{"formula": "P2W", "sg": "Cmc2_1", "case": "Au_{W} defect, 12.5% Au", "xc": "HSE06", "remark": "doubtful: the average over energy may be far from the value at the Fermi level itself, and can even change the other way", "DOS within ~0.4 eV of EF [states/eV per atom]": 0.166}
{"formula": "GeNaO5Sb", "sg": "C2/c", "case": "Al_{Ge} defect, 1 in 6", "xc": "PET-OMat-S (machine-learned potential)", "energy of substitution [eV]": -1.79}
{"formula": "Cu2InAlSe4", "sg": "I-42m", "case": "(100) surface, 11.3 Å film", "xc": "HSE12", "CBM depth below vacuum [eV]": 3.85}
{"formula": "GaSe", "sg": "C2/m", "case": "nanosheet, 2 layers", "xc": "r2SCAN+D3(BJ)", "CBM depth below vacuum [eV]": 3.58, "experiment": "GaSe (phase not stated): electron affinity 3.35 eV"}
{"formula": "Fr2NaAsBr6", "sg": "Fm-3m", "xc": "HSE06", "calculated lowest direct band-gap energy E_dir [eV]": 3.425, "directionally averaged hole effective mass (harmonic mean) [m_0]": 1.818}
{"formula": "Ca3O4Zn", "sg": "Pmn2_1", "case": "N_{O} defect (site 3 of 3), 1 in 16", "xc": "HISS", "calculated E_LUMO − E_HOMO [eV]": 3.351, "cell spin magnetic moment [Bohr magnetons]": 1, "largest on-site spin moment [Bohr magnetons]": 0.717}
{"formula": "(010)-oriented BiO4Y surface", "sg": "C2/c", "case": "16.6 Å film", "xc": "HSE06", "calculated lowest direct band-gap energy E_dir [eV]": 2.612}
{"formula": "AuCuSn2", "sg": "P-3m1", "case": "(10-10) surface, 3.7 Å film", "xc": "LDA", "work function Φ [eV]": 4.46}